Simulation summary

CrIrCo2 [Cmcm], (001) surface, 8.0 Å film | PBEsol+DMFT | largest lasting moment of a d shell in the paramagnet: 1.432 μB | largest instantaneous moment of a d shell: 2.592 μB | mass enhancement of the quasiparticles: 1.814
hexagonal CsMnBr3 [P6_3/mmc], (10-10) face, 6.5 Å film | PBEsol+DMFT (remark: not the ground state) | largest lasting moment of a d shell in the paramagnet: 4.870 μB | largest instantaneous moment of a d shell: 4.882 μB
cubic AgPd4Sn [F-43m] | PBEsol+DMFT | largest lasting moment of a d shell in the paramagnet: 0.045 μB | largest instantaneous moment of a d shell: 0.674 μB | mass enhancement of the quasiparticles: 1.073
tetragonal LaRu2Sb2 [I4/mmm], (101) face, 4.1 Å film | PBEsol+DMFT | largest lasting moment of a d shell in the paramagnet: 0.298 μB | largest instantaneous moment of a d shell: 1.571 μB | mass enhancement of the quasiparticles: 1.220